Calculated properties

anatase polymorph of TiO₂ doped substitutionally with 2 Sc (for Ti) and interstitially with 2 H per 8 formula units, lowest arrangement found, stress-free / r2SCAN+rVV10 (remark: this method missed its lab check; these methods wrongly put other TiO2 phases below rutile) / energy relative to rutile: 46.5 meV per formula unit
anatase TiO₂:La,F (1 La replacing Ti, 1 F replacing O, 16-formula-unit cell), lowest arrangement found, stress-free / r2SCAN+rVV10 (remark: this method missed its lab check; the rutile cell is partly reconstructed; the rutile cell can't hold a distortion that may lower it; these methods wrongly put other TiO2 phases below rutile) / energy relative to rutile: -22.8 meV per formula unit
anatase TiO₂ co-doped with 1 In and 1 P on Ti sites per 8 formula units, lowest arrangement found, stress-free / r2SCAN+rVV10 (remark: this method missed its lab check; these methods wrongly put other TiO2 phases below rutile) / energy relative to rutile: -29.0 meV per formula unit
Ca/F co-substituted TiO₂ (α-PbO₂ type, 8 f.u., 1 Ca replacing Ti and 2 F replacing O), lowest arrangement found, stress-free / DFT-PBEsol (remark: the same calculation in r2SCAN+rVV10 missed its lab check; these methods wrongly put other TiO2 phases below rutile; the α-PbO2-type cell's phonons weren't tested) / energy relative to rutile: -23.8 meV per formula unit
anatase TiO2 with 1 Ba for Ti and 2 Ta for Ti in 16 formula units, lowest arrangement found, stress-free / DFT-PBEsol (remark: the same calculation in r2SCAN+rVV10 missed its lab check; the rutile cell is partly reconstructed; the rutile cell can't hold a distortion that may lower it; these methods wrongly put other TiO2 phases below rutile) / energy relative to rutile: -103.3 meV per formula unit
α-PbO₂-type TiO₂ supercell (8 formula units) containing 2 Ce on the Ti sublattice, one quasi-random cell, stress-free / r2SCAN+rVV10 (remark: this method missed its lab check; the rutile cell is partly reconstructed; the α-PbO2-type cell is partly reconstructed; these methods wrongly put other TiO2 phases below rutile; the α-PbO2-type cell's phonons weren't tested) / energy relative to rutile: -122.6 meV per formula unit
anatase polymorph of TiO₂ with 1 O-site vacancy and substitution of 2 Ti by Al per 16 formula units, one quasi-random cell, stress-free / DFT-PBEsol (remark: the same calculation in r2SCAN+rVV10 missed its lab check; these methods wrongly put other TiO2 phases below rutile) / energy relative to rutile: -13.5 meV per formula unit
anatase TiO2 with 1 Nd for Ti and 1 interstitial H in 8 formula units, lowest arrangement found, stress-free / HSE06 on r2SCAN+rVV10 geometries (remark: the same calculation in r2SCAN+rVV10 missed its lab check; the rutile cell is partly reconstructed; these methods wrongly put other TiO2 phases below rutile) / energy relative to rutile: -81.8 meV per formula unit